Calculated properties

Ne (#229), +2% biaxial strain in the (001) plane by r²SCAN+D3(BJ) → calculated band gap 13.21 eV [measured: unstrained Ne (solid, Fm-3m): band gap = 21.6 eV]
La2AlO2 (I4/mmm), on the lattice of La2InO2 by hybrid DFT (HSE06) → calculated band gap 0.00 eV